Within HSE06 on r2SCAN+rVV10 geometries, a free-standing (001) film of 4 cation layers cut from polar orthorhombic (Pca21) ZrO2 (polar axis c, with 1 × (OH⁻ added on the positive face and H⁺ added on the negative face) per 27 Å² cell) (remark: not checked against measurements; rough, as the bare film leaves this phase) is found to have an E_ads per charge pair put on the faces of the bare film by taking up H2O (negative if favourable) of -0.525 eV.

Within LDA on r2SCAN+rVV10 geometries, a vacuum-separated Hf0.5Zr0.5O2 (011) slab containing 8 cation planes and constructed from the non-centrosymmetric orthorhombic structure (space group Pca2_1) (4 H2O adsorbed for every 37 Å² of each face, alternately stacked Hf and Zr planes, polar direction parallel to c) (remark: the same calculation in r2SCAN+rVV10 missed its lab check; includes the effect of the field from its faces' net charge; rough, as the bare film leaves this phase) is found to have an E_ads per H2O on the clean slab (negative if exothermic) of -1.386 eV.

a free-standing (011) film of 8 cation layers cut from polar orthorhombic (Pca21) HfO2 (polar axis c, with 3 × (O replaced by NH) on each face per 37 Å² cell) was studied in r2SCAN+rVV10 (remark: not checked against measurements; includes the effect of the field from its faces' net charge; rough, as the bare film leaves this phase), where its reaction energy ΔE per replacement of O with NH on the pristine film, consuming NH3 and releasing H2O (negative if favourable) equals 1.240 eV.